| compound | system | method | remark | core-level C 1s binding-energy shift (relative to C bonded to H and 2 N in gaseous triazole, 1.32 and 1.34 Å from its heavy neighbours) [eV] | final-state (screening) part of the C 1s shift (relative to C bonded to H and 2 N in gaseous triazole, 1.32 and 1.34 Å from its heavy neighbours) [eV] |
|---|---|---|---|---|---|
| dehydrated a-SiO2 (strained, exposed Si sites, 1.4 free OH nm⁻²) | C atom (bonded to H and 2 N; C-N 1.33 Å) of intact adsorbed 1,2,4-triazole, adsorbate coverage of 0.69 per nm² | r²SCAN ΔSCF on r²SCAN+rVV10 geometries | not checked against measurements; one small patch, and a learned potential made the glass; the surface is metastable, as it has a lower form; less sure, as electrons probably drifted into a level that the hole pulls down | 1.53 | -0.96 |